compound & space group & functional & Θ$_{D}$ (elastic) [K] \\
\hline
Ir$_{2}$GaAl & P4/mmm & PBEsol & 300.9 \\